Simulation summary

With DFT-PBE, we obtain for rhombohedral Ti3WC4(11-20) surface (No. 166) (slab thickness = 7.6 Å) a density of electronic states g(E) within roughly 0.2 eV on either side of the Fermi level of 0.363 states/eV per atom.
With DFT-PBEsol, we obtain for rocksalt VC(0 0 1) surface (slab thickness = 4.1 Å) a density of electronic states g(E) within roughly 0.2 eV on either side of the Fermi level of 0.500 states/eV per atom.